Crystal & Symmetry & Functional & Formation energy [eV/atom] \\
\hline
monoclinic Al$_2$AsSb & No. 8 & GGA-PBE & -0.3 \\